Calculated properties

- ScPd2Ga (space group P63/mmc), (10-10) surface, 11.1 Å film: DFT (PBEsol) work function 3.83 eV
- Mn2Ga2Si, (0001) film, about 10 Å thick (on the ordered crystal's own axes), with Al for the outermost Ga: DFT-LDA work function 4.14 eV
- BaAu5 (space group P6/mmm), (10-10) surface, 12.0 Å film: r2SCAN meta-GGA work function 4.70 eV
- NpCu₂Ge₂ (space group I4/mmm), (100) facet, 8.0 Å film: DFT-LDA work function 4.24 eV